Calculated properties

K₄As₂O₇ in C2/c, No. 15 | DFT-r2SCAN | mean Bader atomic volume of potassium: 20.8 Å³ | mean Bader atomic volume of arsenic: 8.4 Å³ | mean Bader atomic volume of oxygen: 19.3 Å³
Cs4KMg3F12 in Im-3m | DFT-r2SCAN | mean Bader atomic volume of cesium: 30.3 Å³ | mean Bader atomic volume of potassium: 16.4 Å³ | mean Bader atomic volume of magnesium: 4.9 Å³ | mean Bader atomic volume of fluorine: 15.0 Å³
NaTl₂VBr₆ in R-3, No. 148 | r²SCAN+U+rVV10 | mean Bader atomic volume of sodium: 9.1 Å³ | mean Bader atomic volume of thallium: 32.4 Å³ | mean Bader atomic volume of vanadium: 10.2 Å³ | mean Bader atomic volume of bromine: 35.3 Å³
LaNiIn₅ in P4/mmm, No. 123 | DFT-r2SCAN | mean Bader atomic volume of lanthanum: 22.9 Å³ | mean Bader atomic volume of nickel: 16.6 Å³ | mean Bader atomic volume of indium: 25.3 Å³
C₄H₇K₃O₁₂P₂ in P-1, No. 2 | r²SCAN+rVV10 | mean Bader atomic volume of potassium: 20.3 Å³ | mean Bader atomic volume of hydrogen: 4.4 Å³ | mean Bader atomic volume of carbon: 6.2 Å³ | mean Bader atomic volume of phosphorus: 2.9 Å³ | mean Bader atomic volume of oxygen: 17.4 Å³
K₃CeAc₂Se₆ in C2/m, No. 12 | r²SCAN+rVV10 | mean Bader atomic volume of potassium: 22.0 Å³ | mean Bader atomic volume of cerium: 21.8 Å³ | mean Bader atomic volume of actinium: 26.0 Å³ | mean Bader atomic volume of selenium: 42.7 Å³
EuRuGe in P4/nmm, No. 129 | DFT-r2SCAN | mean Bader atomic volume of europium: 22.5 Å³ | mean Bader atomic volume of ruthenium: 18.9 Å³ | mean Bader atomic volume of germanium: 23.0 Å³
K₂CdP₂O₇ in C2/c, No. 15 | DFT-r2SCAN | mean Bader atomic volume of potassium: 18.5 Å³ | mean Bader atomic volume of cadmium: 14.4 Å³ | mean Bader atomic volume of phosphorus: 2.9 Å³ | mean Bader atomic volume of oxygen: 15.6 Å³
Ga₂AlVO₆ in C2/c, No. 15 | r²SCAN+U | mean Bader atomic volume of gallium: 8.4 Å³ | mean Bader atomic volume of aluminum: 3.2 Å³ | mean Bader atomic volume of vanadium: 7.9 Å³ | mean Bader atomic volume of oxygen: 12.5 Å³
In₂SnBr₆ in R3, No. 146 | r²SCAN+rVV10 | mean Bader atomic volume of indium: 23.4 Å³ | mean Bader atomic volume of tin: 27.8 Å³ | mean Bader atomic volume of bromine: 36.1 Å³
Hf₃Ti₃CoAs₂ in P-62m, No. 189 | DFT-r2SCAN | mean Bader atomic volume of hafnium: 16.5 Å³ | mean Bader atomic volume of titanium: 11.9 Å³ | mean Bader atomic volume of cobalt: 20.5 Å³ | mean Bader atomic volume of arsenic: 23.4 Å³
Nb₁₂MoIn₃ in Pmmm, No. 47 | DFT-r2SCAN | mean Bader atomic volume of niobium: 17.6 Å³ | mean Bader atomic volume of molybdenum: 20.4 Å³ | mean Bader atomic volume of indium: 21.0 Å³
Hf₂ZrRhAu₂Al₃ in Amm2, No. 38 | DFT-r2SCAN | mean Bader atomic volume of hafnium: 14.3 Å³ | mean Bader atomic volume of zirconium: 14.3 Å³ | mean Bader atomic volume of rhodium: 31.0 Å³ | mean Bader atomic volume of gold: 30.1 Å³ | mean Bader atomic volume of aluminum: 8.7 Å³
LaMgSb2 in P4/nmm | r²SCAN+rVV10 | mean Bader atomic volume of lanthanum: 24.4 Å³ | mean Bader atomic volume of magnesium: 7.4 Å³ | mean Bader atomic volume of antimony: 39.9 Å³
Fr₂HgPoS in P2₁/m, No. 11 | r²SCAN+rVV10 | mean Bader atomic volume of francium: 47.2 Å³ | mean Bader atomic volume of mercury: 32.8 Å³ | mean Bader atomic volume of polonium: 57.5 Å³ | mean Bader atomic volume of sulfur: 37.1 Å³
ScMn₂B₂ in I4/mmm, No. 139 | DFT-r2SCAN | mean Bader atomic volume of scandium: 9.6 Å³ | mean Bader atomic volume of manganese: 11.2 Å³ | mean Bader atomic volume of boron: 11.4 Å³
NaTl₃Tc₂O₈ in C2/m, No. 12 | DFT-r2SCAN | mean Bader atomic volume of sodium: 8.7 Å³ | mean Bader atomic volume of thallium: 27.8 Å³ | mean Bader atomic volume of technetium: 11.7 Å³ | mean Bader atomic volume of oxygen: 16.3 Å³
BaPdO₂ in P4/mmm, No. 123 | DFT-r2SCAN | mean Bader atomic volume of barium: 22.1 Å³ | mean Bader atomic volume of palladium: 17.3 Å³ | mean Bader atomic volume of oxygen: 12.1 Å³
Rb₂TlYF₆ in P2₁/c, No. 14 | DFT-r2SCAN | mean Bader atomic volume of rubidium: 27.1 Å³ | mean Bader atomic volume of thallium: 30.3 Å³ | mean Bader atomic volume of yttrium: 12.3 Å³ | mean Bader atomic volume of fluorine: 18.3 Å³
Ca₁₅NiIr₄O₂₄ in C2, No. 5 | r²SCAN+U | mean Bader atomic volume of calcium: 11.6 Å³ | mean Bader atomic volume of nickel: 10.6 Å³ | mean Bader atomic volume of iridium: 11.5 Å³ | mean Bader atomic volume of oxygen: 13.4 Å³
C15H18O2S in P21 | r²SCAN+rVV10 | mean Bader atomic volume of carbon: 10.0 Å³ | mean Bader atomic volume of hydrogen: 6.5 Å³ | mean Bader atomic volume of oxygen: 15.3 Å³ | mean Bader atomic volume of sulfur: 25.5 Å³
La8CoRh2Pt in P2/m | DFT-r2SCAN | mean Bader atomic volume of lanthanum: 30.4 Å³ | mean Bader atomic volume of cobalt: 29.5 Å³ | mean Bader atomic volume of rhodium: 36.4 Å³ | mean Bader atomic volume of platinum: 40.6 Å³
C₁₉H₁₄N₄OS in P-1, No. 2 | r²SCAN+rVV10 | mean Bader atomic volume of carbon: 10.0 Å³ | mean Bader atomic volume of hydrogen: 6.3 Å³ | mean Bader atomic volume of oxygen: 16.9 Å³ | mean Bader atomic volume of nitrogen: 14.1 Å³ | mean Bader atomic volume of sulfur: 27.1 Å³
Ca3GaP in Pnma | r²SCAN+rVV10 | mean Bader atomic volume of calcium: 16.0 Å³ | mean Bader atomic volume of gallium: 47.4 Å³ | mean Bader atomic volume of phosphorus: 41.0 Å³
C₁₄H₈Br₂S₂ in C2/c, No. 15 | r²SCAN+rVV10 | mean Bader atomic volume of carbon: 10.0 Å³ | mean Bader atomic volume of hydrogen: 6.1 Å³ | mean Bader atomic volume of sulfur: 23.3 Å³ | mean Bader atomic volume of bromine: 36.6 Å³
RaAcAgTe₃ in Cmcm, No. 63 | r²SCAN+rVV10 | mean Bader atomic volume of silver: 23.9 Å³ | mean Bader atomic volume of radium: 33.4 Å³ | mean Bader atomic volume of actinium: 26.6 Å³ | mean Bader atomic volume of tellurium: 45.6 Å³
K3CuGe4 in Pmmn | DFT-r2SCAN | mean Bader atomic volume of potassium: 24.0 Å³ | mean Bader atomic volume of copper: 20.3 Å³ | mean Bader atomic volume of germanium: 35.3 Å³
CaAu₂Bi in Amm2, No. 38 | DFT-r2SCAN | mean Bader atomic volume of calcium: 14.0 Å³ | mean Bader atomic volume of gold: 27.6 Å³ | mean Bader atomic volume of bismuth: 28.6 Å³
IrPt3Si4 in Pm | DFT-r2SCAN | mean Bader atomic volume of iridium: 19.6 Å³ | mean Bader atomic volume of platinum: 19.6 Å³ | mean Bader atomic volume of silicon: 10.0 Å³
Y₆PdAs₂Se₃ in C2/m, No. 12 | DFT-r2SCAN | mean Bader atomic volume of yttrium: 15.9 Å³ | mean Bader atomic volume of palladium: 33.5 Å³ | mean Bader atomic volume of arsenic: 33.0 Å³ | mean Bader atomic volume of selenium: 32.5 Å³
Li₂IrO₄ in C2/m, No. 12 | DFT-r2SCAN | mean Bader atomic volume of lithium: 3.1 Å³ | mean Bader atomic volume of iridium: 11.4 Å³ | mean Bader atomic volume of oxygen: 14.9 Å³
Co5Ni6Ir in Immm | DFT-r2SCAN | mean Bader atomic volume of cobalt: 10.4 Å³ | mean Bader atomic volume of nickel: 10.7 Å³ | mean Bader atomic volume of iridium: 16.1 Å³